{"formula": "Na2Gd2HfSi3O12", "sg": "Ibca, No. 73", "xc": "DFT-r2SCAN", "remark": "the magnetic order is undecided", "maximum local magnetic moment [Bohr magnetons]": 6.89, "saturation magnetic polarisation J_s [T]": 0.00, "min(E_non-FM) − E_FM [meV per magnetic atom]": -2}
{"formula": "Si16O31", "sg": "C2", "xc": "r²SCAN+rVV10", "theoretical VBM–CBM gap [eV]": 5.50}
{"formula": "Pt3Ga2Si4", "sg": "C2/m", "case": "(11-1) surface", "xc": "the study of adsorption in the RPA (on RPBE's orbitals and structures)", "RPA site-preference energy of CO (top minus best other site) [eV]": -0.11}
{"formula": "Sr2C3", "sg": "C2/m", "xc": "DFT-r2SCAN", "density [g/cm^3]": 4.03, "E_compound − E_competing phases [meV per atom]": -45, "crystal binding energy relative to isolated atoms [eV/atom]": 5.46}
{"formula": "Zn2BeO3", "sg": "Imm2, No. 44", "xc": "DFT-r2SCAN", "net spin moment [μB per atom]": 0.00}
{"formula": "KGe3P3", "sg": "Pnma, No. 62", "xc": "r²SCAN+rVV10", "bulk modulus B [GPa]": 21}
{"formula": "LuAlTeS2", "sg": "P-3m1, No. 164", "xc": "HSE06+D3", "theoretical smallest direct band-gap energy E_g,dir [eV]": 2.90, "bandgap calculated with spin–orbit coupling (SOC) [eV]": 2.53, "density [g/cm^3]": 5.11, "E_compound − E_competing phases [meV per atom]": 71}
{"formula": "hafnium(IV) nitride", "sg": "C2/m, No. 12", "case": "(31-1) face", "xc": "DFT-r2SCAN", "surface formation energy [J/m2]": 1.45}